Calculated properties

Co2 Ge3 Sc3 (Cmcm)
functional: DFT (PBEsol)
net moment: 0.00 μB per atom

Mg1 Ni4 O8 (R$\bar{3}$m)
functional: Boltzmann equation in r2SCAN+U
share of the lattice thermal conductivity that is tunnelling between modes at 300 K by the Boltzmann equation in r2SCAN+U: 1.00 %
mean width of the phonons, as a share of their frequency, at 300 K by the Boltzmann equation in r2SCAN+U: 0.60 %

Be2 Re1 (P6$_3$/mmc)
functional: DFT (r2SCAN)
energy of formation: -0.41 eV per atom

defect chalcopyrite ZnGa$_2$Te$_4$ (I$\bar{4}$), temperature: 300
functional: DFT (r2SCAN)
lattice thermal conductivity in its best direction at 300 K by the Boltzmann equation in r2SCAN: 6.19 W/(m K)
mean lattice thermal conductivity with one isotope of each element at 300 K by the Boltzmann equation in r2SCAN: 5.71 W/(m K)
share of the heat-carrying phonons' scattering that is by four-phonon collisions at 300 K by the Boltzmann equation in r2SCAN: 8.3 %
free path beyond which half of the heat is carried at 300 K by the Boltzmann equation in r2SCAN: 92.3 nm
lattice thermal conductivity along a at 300 K by the Boltzmann equation in r2SCAN: 5.27 W/(m K)
lattice thermal conductivity along b at 300 K by the Boltzmann equation in r2SCAN: 5.27 W/(m K)

N1 Sm1 (Fm$\bar{3}$m)
functional: DFT (r2SCAN)
energy of formation: -1.73 eV per atom
expt.: formation enthalpy -330 kJ/mol, or -1.71 eV/atom (rock salt)

Er4 Ga1 Ni3 (Pmm2)
functional: DFT (r2SCAN)
remark: 4f moments left out
net moment: 0.00 μB per atom

S1 Sb2 Te2 (R$\bar{3}$m)
functional: hybrid DFT (HSE06)
remark: without spin-orbit coupling
calculated band gap: 0.33 eV

β-Ga2Se3 (Cc)
functional: r2SCAN+rVV10
lattice thermal conductivity along a at 300 K by the Boltzmann equation in r2SCAN: 5.61 W/(m K)
lattice thermal conductivity along b at 300 K by the Boltzmann equation in r2SCAN: 4.29 W/(m K)
lattice thermal conductivity along c at 300 K by the Boltzmann equation in r2SCAN: 6.15 W/(m K)
free path beyond which half of the heat is carried at 300 K by the Boltzmann equation in r2SCAN: 74.1 nm
mean lattice thermal conductivity with one isotope of each element at 300 K by the Boltzmann equation in r2SCAN: 5.35 W/(m K)
share of the heat-carrying phonons' scattering that is by four-phonon collisions at 300 K by the Boltzmann equation in r2SCAN: 9.7 %
expt.: Ga2Se3 (phase not stated): thermal conductivity 0.005 W/(cm K), or 0.5 W/(m K) (298 K, lattice part), thermal conductivity 0.5 W/(m K) (298 K)

F1 N1 Th1 (R$\bar{3}$m)
functional: G0W0 from r2SCAN (with r2SCAN's spin-orbit coupling added)
calculated least direct gap by G0W0 with spin-orbit coupling: 3.80 eV
calculated excess of the least direct gap over the band gap by G0W0 with spin-orbit coupling: 0.00 eV

Cr3 Rh7 (C2/m)
functional: DFT (r2SCAN)
volume: 13.6 Å³ per atom

A-site-ordered spinel LiFeCr$_4$O$_8$
functional: r2SCAN+U
shear modulus: 78 GPa
Young's modulus: 202 GPa

β-LaSc$_3$(BO$_3$)$_4$ (R32), temperature: 300
functional: hybrid DFT (HSE06)
lattice thermal conductivity in its best direction at 300 K by the Boltzmann equation in HSE06: 3.58 W/(m K)
mean lattice thermal conductivity with one isotope of each element at 300 K by the Boltzmann equation in HSE06: 3.53 W/(m K)
share of the heat-carrying phonons' scattering that is by four-phonon collisions at 300 K by the Boltzmann equation in HSE06: 24.1 %
free path beyond which half of the heat is carried at 300 K by the Boltzmann equation in HSE06: 7.4 nm
lattice thermal conductivity along a at 300 K by the Boltzmann equation in HSE06: 3.43 W/(m K)
lattice thermal conductivity along b at 300 K by the Boltzmann equation in HSE06: 3.43 W/(m K)
expt.: LaSc3(BO3)4 (phase not stated): thermal conductivity 3.52 W/(m K) (undoped host)

ScHf (P-6m2)
functional: DFT (r2SCAN)
density: 8.02 g/cm³
energy above competing phases: 43 meV/atom
cohesive energy: 5.18 eV/atom
states at Fermi level: 1.36 per eV per atom

L10 FePd (P4/mmm)
functional: r2SCAN+DMFT at 600 K with a fixed double counting, paramagnetic, with an assumed rate for phonons
Seebeck coefficient at 600 K by DMFT: -10 μV/K

In5 Rh2 (C2/m)
functional: rev-vdW-DF2
density: 9.00 g/cm³
energy above competing phases: 42 meV/atom
states at Fermi level: 0.35 per eV per atom

SrRh2Ge2 (I4/mmm), (001) surface
functional: DFT (r2SCAN)
surface energy: 0.97 J/m²

Cu1 Ge1 N1 O1 (Pmc2$_1$)
functional: r2SCAN+rVV10
volume: 12.9 Å³ per atom

Ba2YCu2CoO7 (Pmmm), (112) surface
functional: DFT (r2SCAN)
surface energy: 1.01 J/m²

A-site-ordered perovskite SrCu$_3$Sn$_4$O$_{12}$
functional: r2SCAN, with a whole hole
cross-section at the first peak of the O K edge with a whole hole: 0.261 Mb
first peak of the O K edge with a whole hole: 530.1 eV
first inflection of the O K edge with a whole hole: 529.7 eV
tallest peak of the O K edge with a whole hole: 535.3 eV

As4 Cd1 Ge2 Zn1 (I$\bar{4}$)
functional: hybrid DFT (HSE06)
calculated least direct gap: 0.71 eV
calculated band gap with spin-orbit coupling: 0.62 eV

Ba1 Ca2 O3 (P$\bar{3}$m1)
functional: DFT (r2SCAN)
lattice thermal conductivity along a at 300 K by the Boltzmann equation in r2SCAN: 4.32 W/(m K)
lattice thermal conductivity along b at 300 K by the Boltzmann equation in r2SCAN: 4.32 W/(m K)
lattice thermal conductivity along c at 300 K by the Boltzmann equation in r2SCAN: 3.28 W/(m K)
free path beyond which half of the heat is carried at 300 K by the Boltzmann equation in r2SCAN: 9.5 nm
mean lattice thermal conductivity with one isotope of each element at 300 K by the Boltzmann equation in r2SCAN: 3.99 W/(m K)
share of the heat-carrying phonons' scattering that is by four-phonon collisions at 300 K by the Boltzmann equation in r2SCAN: 9.8 %

Ga1 In1 Se3 (P6$_1$), gap: own, wavelength: 589, thickness: 500
functional: r2SCAN with independent particles and r2SCANh's gap, at 589 nm
refractive index at 589 nm, if that lies below the direct gap: 2.781
birefringence at 589 nm, if that lies below the direct gap: 0.049

UCoNi (Imma)
functional: DFT (r2SCAN)
volume: 14.1 Å³ per atom

B4 Nb1 V1 (P6/mmm)
functional: isotropic Eliashberg theory in r2SCAN
superconducting temperature by isotropic Eliashberg theory in r2SCAN: 2.7 K